| compound | space group | case | functional | result |
|---|---|---|---|---|
| Hf3S4Te2 | No. 12 | two-dimensional (2D) nanosheet, 2 layers | rVV10 | calculated band gap E_g 0.00 eV |
| Cs2Ni3S4 | No. 194 | bromine atom occupying a sulfur lattice site (site 1 of 2), 1 in 16 | r2SCAN | lattice parameter along the a axis 5.869 Å; lattice parameter c 15.25 Å; average of the 3 shortest interatomic distances from the doping site 2.609 Å; relative variation of the volume per atom 0.715 % |
| (110)-oriented Al5Ni2Pt2Rh surface | No. 123 | 8.3 Å film | HSE06 | calculated band gap E_g 0.00 eV |
| zeta-Cu10Sn3 | No. 176 | - | vdW-DF2 | density of states within about 0.4 eV of the Fermi energy 0.230 states/eV per atom |
| BaGa4 | I4/mmm | (100) surface, 11.3 Å film | r²SCAN+SOC | work function Φ 3.54 eV |
| CsTlCu2Cl4 | I222 | (010) surface, 11.9 Å film | HSE06 | calculated smallest valence-to-conduction band gap at the same k-point 4.527 eV |
| (010)-oriented AlNi2P surface | No. 14 | 8.2 Å film | LDA | work function Φ 4.78 eV |
| CoPd | - | (0001) film, about 8 Å thick ({111} on the underlying cubic axes), with Pt for the outermost Pd | LDA | density of states within about 0.2 eV of the Fermi energy 1.077 states/eV per atom; spin polarisation near the Fermi level -55.81 %; maximum local spin moment 1.744 Bohr magnetons |
| P3V5 | No. 193 | neutral vanadium vacancy (8-fold site), 32-atom cell | PBEsol | density of states within about 0.4 eV of the Fermi energy 0.917 states/eV per atom |
| Cu5Ta | No. 123 | - | PBEsol | density of states within about 0.2 eV of the Fermi energy 0.498 states/eV per atom; Hill-averaged shear modulus G_H 54.33 GPa; polycrystalline Young's modulus (Hill) 147.6 GPa; elastic constant C11 218.7 GPa; elastic constant C12 145.1 GPa; elastic constant C13 161.2 GPa |
| Ca2Cu3 | - | (10-10) surface slab, about 11 Å thick, with Li for the outermost Ca | r2SCAN | work function Φ 3.53 eV |
| Te | No. 152 | substitutional calcium atom, 11.1% Ca | LDA | calculated energy separation between the highest filled and lowest empty states 0.133 eV |